Calculated properties

Task: estimate the r2SCAN result for BaZnIn in P6_3/mmc, no. 194.
Answer: bulk modulus B_0 32 GPa

Q: What does r2SCAN+rVV10 give for Na2BiAs in P2_1/c, no. 14?
A: The bulk modulus B_0 is 24 GPa.